the aqueous cleavage of the Ge-Sn bond of Ge(OH)3-SnH3 (a cluster model of GeSn) by HF, 3 further explicit waters, etchant at 1 mol/L, associative path / PBE0-D3(BJ)/SMD//B3LYP-D4 (remark: this method missed its lab check) / Gibbs free energy of association of the separated reactants into the reactant complex at 25 °C: 17.1 kJ/mol / Gibbs free energy change at 25 °C from the separated reactants to transition state 1 (Ge-F bond-forming step): 58.0 kJ/mol / Gibbs free energy of the first intermediate (adduct) relative to the separated reactants at 25 °C: 48.8 kJ/mol / G_rel of intermediate 2 after bond scission and attachment of a new group to the center (25 °C, reference: separated reactants): 116.3 kJ/mol / free energy of the H-transfer transition state TS3 relative to the isolated reactants at 25 °C: 127.4 kJ/mol / relative free energy of the product complex (PC) at 25 °C, with the sum of the isolated reactants set to zero: 42.2 kJ/mol
amorphous In-Zn oxide (In:Zn = 1:1), In atom (bonded to 6 O; to 5 O without the defect; 2.74 Å from the defect) at interstitial H (charge -1; as a hydroxyl; nearest metals In at 2.7 Å, In at 2.7 Å, In at 2.9 Å, In at 3.1 Å and Zn at 3.1 Å) / HSE06 on r2SCAN geometries (remark: such values missed their lab check, which had only other elements; a learned potential made the glass; it may ionize in a larger cell; metals trap two of the electrons, and in HSE06 such forms are almost never as stable as charge +1; includes a lasting rearrangement of the glass) / ¹¹⁵In quadrupole coupling C_Q (eQV_zz/h): -326 MHz
clean Si(001)-2x1 with its in-plane lattice constant changed by +1.5%, neutral Ge atom on Si's site, 2.44 nm² simulation cell / HSE06-D3(BJ)//r2SCAN+rVV10 (remark: r2SCAN+rVV10 missed its lab check) / energy of the atom in the sixth layer relative to the ninth layer: 0.00 eV
the aqueous cleavage of the Si-N bond of Si(OH)2-NH in the ring Si(OH)2NH(SiH2NH) (a cluster model of silicon nitride) by acid hydrolysis with H3O⁺, 3 further explicit waters, etchant at 1 mol/L, an alternative to the lowest path found, associative path / ωB97M-V/C-PCM//B3LYP-D4 (remark: this method missed its lab check; the vibrations don't confirm a saddle; ωB97M-V's Si-N barriers are far below those from measured etch rates) / Gibbs free energy barrier at 25 °C (largest rise from the reactants or any preceding minimum): 13.6 kJ/mol
Mo(110), with half a layer of O in threefold hollows (2×1), Si atom (bonded to 2 H and 2 I) of intact adsorbed SiH2I2, coverage 0.89 per nm² / RPBE ΔSCF on r2SCAN+rVV10 geometries (remark: its lab check passed, but had no case like this; at best metastable, as a reacted form is lower) / Si 2p3/2 core-electron binding energy (CEBE) from EF on a scale anchored to one measured line: 101.29 eV
amorphous In-Ga-Zn-O (In:Ga:Zn = 3:2:1), O atom (bonded to 1 In and 2 Ga; 2.59 Å from the defect) at an O vacancy holding one H (charge -1; as H on metal; the missing O was bonded to 3 In and 1 Ga; nearest metals Ga at 2.0 Å, In at 2.3 Å, In at 2.3 Å, In at 2.8 Å and Zn at 3.5 Å) / HSE06 on r2SCAN geometries (remark: such values missed their lab check; a learned potential made the glass; it may ionize in a larger cell; metals trap two of the electrons, and in HSE06 such forms are almost never as stable as charge +1; includes a lasting rearrangement of the glass; the sign means little, as η is near 1) / ¹⁷O quadrupole coupling constant (C_Q): 4.67 MHz
MFM capacitor of tetragonal (P4mm) KNbO3 (001) with its TiC(001) top and bottom electrodes shorted, 16 cation planes thick, ending in NbO2 below and KO above, rock-salt TiC strained to fit the film, abrupt single-domain model, polarized toward the top interface, planes counted from the interface that the polarization points away from / r2SCAN+rVV10 (remark: not checked against measurements; the electrode is strained by up to 8.1%) / average cation Bader charge in cation layer 7: 2.86 e / average cation Bader charge in cation layer 8: 0.83 e / average cation Bader charge in cation layer 9: 2.86 e / average cation Bader charge in cation layer 10: 0.83 e / average cation Bader charge in cation layer 11: 2.85 e / average cation Bader charge in cation layer 12: 0.83 e
clean germanium (100) surface with p(2×2) ordering of buckled dimers, reaction SiH3Cl → SiH3* + Cl*, 1.28 nm² supercell, gas pressure 10 Pa / transition-state theory on HSE06-D3(BJ)//r2SCAN+rVV10 (remark: r2SCAN+rVV10 missed its lab check on sticking probabilities; a lower path may exist) / Arrhenius activation energy of the reaction from the adsorbed state at 250 °C: 0.25 eV / common logarithm of the forward reaction rate coefficient (per second, from the adsorbed state) at 250 °C: 9.0 / log10 of the back-reaction rate constant in s⁻¹ at 250 °C: 0.5 / log10 of the site-normalized forward reaction rate in s⁻¹ at 250 °C, treating the reaction as irreversible: 2.8
Al(N(CH3)2)Br(ads) on Al3Ti(110) (Al-terminated) / RPBE//rev-vdW-DF2 (remark: the same calculation in rev-vdW-DF2 missed its lab check) / energy of formation from Al(s), HBr(g), CH4(g), NH3(g) and H2(g): -0.07 eV
wurtzite GaN, P on the N site, lowest-energy configuration for each charge state / HSE (remark: not checked against measurements) / E_f(strained) − E_f(unstrained) for q = +1 at EF = E_VBM, hydrostatic ΔV/V0 = -1.5%: 273 meV / E_f(strained) − E_f(unstrained) for q = +1 at EF = E_VBM, hydrostatic ΔV/V0 = +1.5%: -266 meV / formation energy at -2% (001) biaxial strain relative to the unstrained crystal, charge state +1, Fermi level at the valence band maximum: 517 meV / formation energy at +2% (001) biaxial strain relative to the unstrained crystal, charge state +1, Fermi level at the valence band maximum: -376 meV / strain-induced shift in formation energy for the lowest-energy defect orientation, uniaxial stress along [100], -1% strain, q = +1, EF = E_VBM: 75 meV / strain-induced shift in formation energy for the lowest-energy defect orientation, uniaxial stress along [100], +1% strain, q = +1, EF = E_VBM: -88 meV
the product complex of the gas-phase ligand exchange InCp + Al(CH3)3 → In(CH3) + Al(CH3)2Cp, singlet / PW6B95-D3(BJ)//ωB97X-D3(BJ) (remark: not checked against measurements) / H_rel (298 K, separated reactants as zero): 53.3 kJ/mol
Hf9Ni11 [I4/m, #87], after r2SCAN structural relaxation / HSE06 + Boltzmann transport with a constant mean free path (remark: the same calculation in r2SCAN missed its lab check) / apparent charge-carrier density from the modulus of the mean Hall constant at 295 K: 0.967 ×10²² cm⁻³ / μ_Hall/ℓ (T = 295 K, MFP ℓ in nm): 2.60 cm²/(V s)
vacancy-compensated Y-doped Pca2₁ HfO2, Y on 12.5% of cation sites and vacancies on 3.12% of O sites, σ = 0, one Hf28Y4O62 SQS supercell, coherent polarization reversal with polar/spacer layer exchange / GGA-PBEsol (remark: not checked against measurements) / ferroelectric switching barrier: 46.2 meV per formula unit / total energy change on polarization reversal with the dopant configuration frozen: 40.5 meV per formula unit / half the switched polarization along c: 42.3 μC/cm2
clean β-Si3N4(0001) surface, band of the C-H stretch of CH2 bonded to C and N (the 2nd highest in wavenumber of 3 such; 3 modes per cell) at the reacting site after the step Hf(NEtMe)4 → Hf(NEtMe)3* + NEtMe*, slab model with a cell area of 1.5 nm² / r2SCAN+rVV10 (remark: not checked against measurements; the product may have lower forms) / infrared intensity per cell for polarization perpendicular to the surface: 33 km/mol
reaction Ni(EtCp)2* → Ni(cyclo[C(CHCH3)CHCHCHCH])(EtCp)* + H* on Ni-terminated δ-Ni2Si(100) (axes b < a < c) / RPBE//rev-vdW-DF2 / forward barrier Ea,fwd, referenced to the adsorbed reactant: 0.57 eV / Ea,app (from the gas-phase reactant): 0.23 eV
rhombohedral InGaZnO4 (R3m) with Nb substituting for 25% of the Zn (3.1×10²¹ dopants per cm³), non-SOC calculation, crystal with distinct Ga and Zn layers, ordered array of charge-neutral dopants, undoped lattice constants from r2SCAN / HSE06 on r2SCAN geometries (remark: not checked against measurements; the valence band edge is ill-defined) / dopant-induced shift ΔE of the lowest-lying sublevel of the majority-spin valence-band edge: -2.193 eV / spectral weight of the lowest majority-spin VBM-derived level: 9 % / change in energy with doping of the next-to-lowest level split from the top of the valence band, for majority spin: -1.021 eV / spectral weight of the next-to-lowest majority-spin level formed by the splitting of the top of the valence band: 26 % / shift on doping of the third-lowest level into which the valence band edge splits (majority spin): -0.775 eV / spectral weight of the third-lowest level into which the valence band edge splits (majority spin): 9 %
amorphous In-Ga-Zn oxide (In:Ga:Zn = 2:1:2), Zn atom (bonded to 4 O at 1.92 to 2.07 Å), defect-free, quenched sample 1 / LAK on r2SCAN geometries (remark: such values missed their lab check; a learned potential made the glass) / ⁶⁷Zn quadrupole coupling constant (C_Q): -23.0 MHz
loss of one Cl atom from adsorbed AlBrCl3 to the Al/Sc-terminated Al3Sc(111) surface, leaving AlBrCl2* and Cl* / harmonic transition-state theory on optB88-vdW//rev-vdW-DF2 (remark: the same calculation in rev-vdW-DF2 missed its lab check on barriers) / log10 k_fwd (s⁻¹) at 200 °C: 8.8 / log10 k_fwd (s⁻¹) at 300 °C: 9.4 / log10 k_fwd (s⁻¹) at 400 °C: 9.9 / base-10 logarithm of the per-site reverse rate constant in s⁻¹ at 300 °C and unit coverages: 3.4
gas-phase DEA reaction POF2 + e⁻ → POF + F⁻ / ωB97M-V//ωB97X-D3(BJ) (remark: not checked against measurements) / 0 K thermochemical threshold energy: -0.24 eV
ZrB2 [P6/mmm, #191], AlB2-type, (0001)[1-100] shear, other stress components relaxed / r²SCAN (remark: past the first instability in r2SCAN) / strain perpendicular to the slip plane at a shear strain of 24.5%: 7.4 % / strain perpendicular to the slip plane at a shear strain of 28%: 9.3 % / strain perpendicular to the slip plane at a shear strain of 31.5%: 11.5 %
glassy In2O3, O atom (bonded to 4 In; 3.65 Å from the defect) at an O vacancy holding one H (charge +1; as H on metal; the missing O was bonded to 4 In; nearest metals In at 2.2 Å, In at 2.2 Å, In at 2.4 Å, In at 2.6 Å and In at 3.6 Å) / HSE06 on r2SCAN geometries (remark: such values missed their lab check; a learned potential made the glass; includes a lasting rearrangement of the glass) / ¹⁷O quadrupole coupling constant (C_Q): -1.81 MHz
TaCl5 adsorbed on (10-11)-oriented ε-TaN terminated by nitrogen atoms / RPBE//rev-vdW-DF2 (remark: the same calculation in rev-vdW-DF2 missed its lab check on binding energies) / harmonic-oscillator adsorption free energy at 10 Pa, 200 °C: -0.83 eV / harmonic-oscillator adsorption free energy at 10 Pa, 300 °C: -0.55 eV / harmonic-oscillator adsorption free energy at 10 Pa, 400 °C: -0.28 eV
the gas-phase reaction Al(iBu)Cl2 → AlHCl2 + Me2C=CH2 / PBE0-D3(BJ) / absolute value of the TS imaginary frequency: 652 1/cm / breaking C-H bond length in the transition state: 1.732 Å / breaking Al-C bond length in the transition state: 2.044 Å / RTS(Al-H) for bond formation: 1.654 Å
decomposition of adsorbed CCN to adsorbed CN and adsorbed atomic carbon on the Rh(111) surface / rev-vdW-DF2 (remark: this method missed its lab check) / forward barrier Ea,fwd, referenced to the adsorbed reactant: 1.20 eV
an adlayer of CHC on Si-terminated TiSi(210) (axes b < c < a), 0.97 nm² cell / rev-vdW-DF2 / eΦ at an adsorbate coverage of 4.1 per nm²: 4.28 eV / mean atoms-in-molecules (Bader) net charge per adsorbate at 4.1 per square nanometre: -2.03 e
sodium–aluminum neutral-atom pair in isolation, lowest potential curve found, separated-atom asymptote set to zero / scalar-relativistic Hartree-Fock (remark: not checked against measurements) / interaction potential at an internuclear distance of 1.4 Å: 9.712 eV / interaction potential at an internuclear distance of 1.5 Å: 7.472 eV / interaction potential at an internuclear distance of 1.6 Å: 5.810 eV / interaction potential at an internuclear distance of 1.8 Å: 3.535 eV / interaction potential at an internuclear distance of 2 Å: 2.143 eV / interaction potential at an internuclear distance of 2.2 Å: 1.114 eV
the reaction SiH2SiH2* → 2 SiH2* on Mo/Si-terminated tetragonal MoSi2(110) / harmonic transition-state theory on RPBE//rev-vdW-DF2 / log10 k_fwd (s⁻¹) at 200 °C: 7.7 / log10 k_fwd (s⁻¹) at 300 °C: 8.6 / log10 k_fwd (s⁻¹) at 400 °C: 9.3 / base-10 logarithm of the per-site reverse rate constant in s⁻¹ at 300 °C and unit coverages: 6.7
ZrO2:La,Nb (6.25 and 6.25 cat%, respectively) in the monoclinic P21/c phase, fully relaxed Zr28La2Nb2O64 supercell, one special quasi-random structure / r2SCAN+rVV10 / lattice angle β: 98.7 degrees / average volume per cation: 35.52 Å^3
gas-phase dissociation SnMe(OMe)⁻ → SnMe + OCH3⁻ / ωB97M-V//ωB97X-D3(BJ) (remark: not checked against measurements) / dissociation energy D_0: 2.51 eV
4H-SiC [P63mc], Bi on Si's site, 4H polytype, hexagonal (h) Si site, charge +1 / GGA-PBEsol (remark: from a small supercell, whose images affect the defect strongly) / separation between the bismuth atom and each of its 3 nearest carbon atoms: 2.14 Å / Bi–C stretching force constant for the 3 nearest C neighbors: 13.4 eV/Å² / Bi–C distance (4th nearest C atom): 2.15 Å / k_stretch(Bi–C) for the 4th nearest C: 12.4 eV/Å²
Si-doped tetragonal ZrO2 (P42/nmc) with 6.25% of the cation sites substituted, in-plane cell vectors of the polar phase's (001) plane scaled by -3% biaxial strain, own orientation of lowest energy, one special quasi-random Zr30Si2O64 cell / r2SCAN+rVV10 (remark: this method missed its lab check; the tetragonal cell is distorted, and is tetragonal only on average) / total energy difference with respect to the Pca2_1 ferroelectric film: -68.9 meV per formula unit
Si(100)-(2×1) with one OH and one H on each dimer, all OH on the same side of the dimer row, etch step (*Si)2(*SiH)Si(OH) + HF(g) → (*Si)2(*SiH)SiF + H2O(g) (HF replacing OH), in-plane supercell area: 1.18 nm2 / transition-state theory on rev-vdW-DF2//r2SCAN+rVV10 (remark: r2SCAN+rVV10 missed its lab check on barriers) / log10 of the rate in s⁻¹ at which a free site reacts over the barrier with the gas at 1 Torr, 250 °C: 0.7 / log10 of the rate in s⁻¹ at which a free site reacts over the barrier with the gas at 1 Torr, 600 °C: 1.2 / log10 of the first-order rate constant in s⁻¹ for reaction of the adsorbed reactant at 25 °C: -1.3 / log10 of the first-order rate constant in s⁻¹ for reaction of the adsorbed reactant at 250 °C: 4.4 / log10 of the first-order rate constant in s⁻¹ for reaction of the adsorbed reactant at 600 °C: 7.4